* Sr2Zn5Al (Cmcm): r²SCAN electronic DOS at the Fermi energy 0.56 per eV per atom